Ge₁₇Te₃₃Se₅₀ glass | r²SCAN (remark: a learned potential made the glass) | DC dielectric constant: 15.4
Hf₀.₈₃Sr₀.₀₉Si₀.₀₈O₀.₈₂N₀.₇₂₇ glass | r2SCAN with HSE06's shift (remark: a learned potential made the glass) | calculated Tauc-plot optical bandgap: 3.34 eV | optical constant n at 633 nm: 2.357